Calculated properties

Formula & Space group & Case & Theory & Remark & Result \\
\hline
Ti$_{23}$PbAu$_8$ & I-4m2 & - & r2SCAN & - & D(E) averaged from about 0.4 eV below to about 0.4 eV above E$_F$ 1.008 states/eV per atom \\
Hf12TiAl3 & P4/mmm & Cd substituting for Al (site 1 of 2), 1 in 6 & r2SCAN & - & D(E) averaged from about 0.4 eV below to about 0.4 eV above E$_F$ 0.914 states/eV per atom \\
6R-tantalum diselenide & R3m & - & HISS & - & D(E) averaged from about 0.4 eV below to about 0.4 eV above E$_F$ 0.445 states/eV per atom \\
Ru$_2$CoAl$_3$ & P4/mmm & - & LDA & - & D(E) averaged from about 0.4 eV below to about 0.4 eV above E$_F$ 0.667 states/eV per atom \\
ordered Ge$_{0.5}$Si$_{3.5}$C & R3m & neutral $\mathrm{C_{i}}$ center, supercell of 30 atoms & PBEsol & - & D(E) averaged from about 0.4 eV below to about 0.4 eV above E$_F$ 0.149 states/eV per atom \\
Y9CuPd23Au3 & Cm & - & SG4 & - & D(E) averaged from about 0.4 eV below to about 0.4 eV above E$_F$ 0.482 states/eV per atom \\
Hf$_2$GaAs$_3$ & P-4m2 & $\mathrm{Hg_{Ga}}$ center, on 1 of 8 sublattice sites & r2SCAN+SOC & - & D(E) averaged from about 0.4 eV below to about 0.4 eV above E$_F$ 0.332 states/eV per atom \\
Y$_2$HfN$_3$ & P-3m1 & $\mathrm{Sn_{Hf}}$ center, on 1 of 4 sublattice sites & r2SCAN & - & D(E) averaged from about 0.4 eV below to about 0.4 eV above E$_F$ 0.220 states/eV per atom \\
SrPtSb$_2$ & Cmcm & - & BEEF-vdW & - & D(E) averaged from about 0.4 eV below to about 0.4 eV above E$_F$ 0.377 states/eV per atom \\
BaSrAu4Al2Sn2 & Imma & - & PBEsol & doubtful & D(E) averaged from about 0.4 eV below to about 0.4 eV above E$_F$ 0.439 states/eV per atom \\
MgZr$_3$ & P4/mmm & neutral $\mathrm{Mg_{Zr}}$ center (next to 12 Zr), supercell of 36 atoms & mBEEF & - & D(E) averaged from about 0.4 eV below to about 0.4 eV above E$_F$ 0.996 states/eV per atom \\
NiPS & P2$_1$/c & - & HSE12s & - & D(E) averaged from about 0.4 eV below to about 0.4 eV above E$_F$ 0.444 states/eV per atom \\
PtPd$_4$Ni$_4$ & I4/mmm & - & TM & - & D(E) averaged from about 0.4 eV below to about 0.4 eV above E$_F$ 1.258 states/eV per atom; spin polarisation of the electronic states near the Fermi level -60.22 %; maximum atom-resolved spin moment 0.904 μB \\
Sr$_2$Pt$_4$CuAl$_3$ & P-4m2 & $\mathrm{Zn_{Al}}$ center (4-fold site), on 1 of 12 sublattice sites & r2SCAN+rVV10+SOC & - & D(E) averaged from about 0.4 eV below to about 0.4 eV above E$_F$ 0.419 states/eV per atom \\
Cr$_2$Ir$_3$Rh$_9$Pd$_2$ & Fmm2 & - & PBEsol & - & D(E) averaged from about 0.4 eV below to about 0.4 eV above E$_F$ 1.115 states/eV per atom; spin polarisation of the electronic states near the Fermi level 8.49 %; maximum atom-resolved spin moment 0.856 μB; mixing enthalpy with respect to P4/mmm CrRh$_6$Pd and P4/mmm CrIr$_6$Pd -8.981 meV/atom \\
Au$_4$In$_3$Sb & I4/mmm & - & r2SCAN+SOC & doubtful & D(E) averaged from about 0.4 eV below to about 0.4 eV above E$_F$ 0.325 states/eV per atom \\
Ta$_4$W$_2$Mo$_3$ & P-3m1 & - & PBEsol & - & D(E) averaged from about 0.4 eV below to about 0.4 eV above E$_F$ 0.590 states/eV per atom \\
ordered W$_{0.6}$Mo$_{0.4}$Si$_2$ & I4/mmm & $\mathrm{As_{Si}}$ center (site 3 of 5), 5% As doping & r2SCAN & - & D(E) averaged from about 0.4 eV below to about 0.4 eV above E$_F$ 0.144 states/eV per atom \\
HfNb$_2$Mo & P4/mmm & - & HSE12s & - & D(E) averaged from about 0.4 eV below to about 0.4 eV above E$_F$ 0.977 states/eV per atom \\
Nb2RhAl3 & P63/mmc & neutral Nb-on-Al antisite, 36-atom cell & r2SCAN-L & - & D(E) averaged from about 0.4 eV below to about 0.4 eV above E$_F$ 0.590 states/eV per atom \\
Mo$_5$RuPtAl & Pmm2 & - & r2SCAN+rVV10 & - & D(E) averaged from about 0.4 eV below to about 0.4 eV above E$_F$ 0.576 states/eV per atom \\
Ta$_3$Pd$_2$ & I4/mmm & - & PBEsol & - & D(E) averaged from about 0.4 eV below to about 0.4 eV above E$_F$ 0.727 states/eV per atom; arithmetic mean of the Voigt and Reuss shear moduli 72.60 GPa; E$_{VRH}$ 196.2 GPa; C$_{11}$ 271.0 GPa; C$_{12}$ 223.8 GPa; C$_{13}$ 173.1 GPa \\
TiRh$_2$Al$_8$ & Immm & neutral $\mathrm{V_{Rh}}$ center, supercell of 33 atoms & HSE06 & - & D(E) averaged from about 0.4 eV below to about 0.4 eV above E$_F$ 0.273 states/eV per atom \\
Hf5ZrTi2N4 & P1 & neutral Ti vacancy, 36-atom cell & HSE06 & - & D(E) averaged from about 0.4 eV below to about 0.4 eV above E$_F$ 0.371 states/eV per atom \\
MgPt$_6$Pd & Fm-3m & neutral $\mathrm{Pt_{Pd}}$ center, supercell of 32 atoms & HSE03 & - & D(E) averaged from about 0.4 eV below to about 0.4 eV above E$_F$ 0.805 states/eV per atom \\
Zr$_3$PdNi$_3$As$_4$ & Pm & neutral $\mathrm{V_{As}}$ center (next to 2 Ni, 2 Pd and 3 Zr), supercell of 33 atoms & HISS & - & D(E) averaged from about 0.4 eV below to about 0.4 eV above E$_F$ 0.264 states/eV per atom \\
Mn$_2$Fe$_3$Ni$_7$ & F222 & - & PBEsol & - & D(E) averaged from about 0.4 eV below to about 0.4 eV above E$_F$ 1.152 states/eV per atom; spin polarisation of the electronic states near the Fermi level -15.20 %; arithmetic mean of the Voigt and Reuss shear moduli 85.46 GPa; E$_{VRH}$ 221.1 GPa; maximum atom-resolved spin moment 2.885 μB; Poisson's ratio (Voigt–Reuss–Hill average) 0.294 \\
Fe$_7$Pt$_6$Pd & P4/mmm & - & HSE06 & doubtful: the cell isn't fully relaxed & D(E) averaged from about 0.4 eV below to about 0.4 eV above E$_F$ 0.409 states/eV per atom; spin polarisation of the electronic states near the Fermi level -46.87 %; maximum atom-resolved spin moment 3.553 μB \\
Pb4Si4Ge5C3 & Imm2 & - & LDA & - & D(E) averaged from about 0.4 eV below to about 0.4 eV above E$_F$ 0.315 states/eV per atom \\
CaAg$_5$ & F-43m & neutral $\mathrm{V_{Ag}}$ center (16-fold site), supercell of 24 atoms & AM05 & doubtful: a label or description may not fit the structure that was computed & D(E) averaged from about 0.4 eV below to about 0.4 eV above E$_F$ 0.362 states/eV per atom \\
Ca$_2$Ir$_3$Si & R-3m & $\mathrm{Ni_{Si}}$ center, on 1 of 4 sublattice sites & HLE17 & - & D(E) averaged from about 0.4 eV below to about 0.4 eV above E$_F$ 0.538 states/eV per atom \\
ZrPt12In3 & P4/mmm & Al substituting for In (site 2 of 2), 1 in 6 & r2SCAN & - & D(E) averaged from about 0.4 eV below to about 0.4 eV above E$_F$ 0.554 states/eV per atom \\